Compound  Symmetry  System  Functional  Remark  Result
Y6Ge2SnSe3  P-1  Sb substituting for Ge, 1 in 6  PBEsol  -  average DOS within approximately ±0.4 eV of the Fermi level 0.274 states/eV per atom
tetragonal Be12Mo  I4/mmm  neutral beryllium monovacancy (VBe) (10-fold site), supercell size: 52 atoms  HSE06  -  average DOS within approximately ±0.4 eV of the Fermi level 0.126 states/eV per atom
tetragonal BCoNSc  P4/nmm  neutral oxygen at an interstitial site (O_{i}), supercell size: 32 atoms  HSE06  -  average DOS within approximately ±0.4 eV of the Fermi level 0.138 states/eV per atom
rhombohedral Hf3Y2Zn2  R3m  -  r2SCAN+SOC  -  average DOS within approximately ±0.4 eV of the Fermi level 0.653 states/eV per atom
Fe6Co4PdNi  P4mm  Mn substituting for Co (next to 5 Co and 8 Fe), 12.5% Mn  PBEsol  -  average DOS within approximately ±0.4 eV of the Fermi level 1.048 states/eV per atom; DOS spin polarization near E_F -45.47 %; total magnetization of the cell 47.52 μ_B; max. atomic spin moment m_s 2.859 μ_B
cubic CuPt7  Fm-3m  substitutional gallium on the copper site (GaCu), 1 out of 4  r2SCAN  -  average DOS within approximately ±0.4 eV of the Fermi level 1.047 states/eV per atom
orthorhombic AuInTi  Cmcm  -  HSE06  doubtful: the average over energy may be far from the value at the Fermi level itself, and can even change the other way  average DOS within approximately ±0.4 eV of the Fermi level 0.528 states/eV per atom
monoclinic CrMn4O8  C2/m  neutral chromium-on-manganese antisite defect (CrMn) (site 1 of 3), supercell size: 26 atoms  PBEsol  not the ground state  average DOS within approximately ±0.4 eV of the Fermi level 0.436 states/eV per atom; DOS spin polarization near E_F 10.39 %; total magnetization of the cell 32.42 μ_B; max. atomic spin moment m_s 3.796 μ_B
monoclinic Co3Ge4Pt  Pm  -  r2SCAN  -  average DOS within approximately ±0.4 eV of the Fermi level 0.540 states/eV per atom
monoclinic Sn4V6Zr  C2/m  -  HSE06  -  average DOS within approximately ±0.4 eV of the Fermi level 0.349 states/eV per atom
orthorhombic NiSi  Pmmn  substitutional palladium on the nickel site (PdNi), 1 out of 16  LDA  -  average DOS within approximately ±0.4 eV of the Fermi level 0.289 states/eV per atom
orthorhombic Ag2CaIn5  Immm  substitutional copper on the silver site (CuAg), 1 out of 6  r2SCAN+SOC  -  average DOS within approximately ±0.4 eV of the Fermi level 0.294 states/eV per atom